Calculations on vacancy-mediated In diffusion in titanium aluminum nitride Ti2AlN in P6_3/mmc (occupying the Al lattice site, associated with a missing Al atom) with r²SCAN (remark: this method missed its lab check) yield a Q at fixed vacancy concentration of 0.61 eV. With RPBE//r2SCAN+rVV10, we obtain for the reaction O(surface) + 2 HCl(g) → 2 Cl(surface) + H2O(g) on Cu2O(111), initially unterminated, after 2.4 O/nm² were exchanged for 2 Cl each (A = 1.24 nm² per surface cell) (remark: not checked against measurements; a rebuilt layer, which a real surface needn't reach) a mean energy of reaction for building up this coverage from zero of -2.11 eV and a mean reaction energy between 0.8 nm⁻² and this coverage of -1.73 eV. Calculations on a F dopant on an O site complexed with an In dopant on a Sn site in rutile SnO2 in P4_2/mnm (charge +1, spin 1/2, about Cs symmetry, nucleus: Sn with 6 O at 2.05 to 2.08 Å, 4.87 Å from the atom with the most spin, mean of 2 alike) with r2SCAN on HSE06 geometries yield an atomic spin population (Voronoi partitioning) of 0.000 electrons. Calculations on gaseous Ru(SiH2Cl)Cl3 with PBE0-D3(BJ)//ωB97X-D3(BJ) yield a singlet energy relative to the triplet of 12.1 kJ/mol.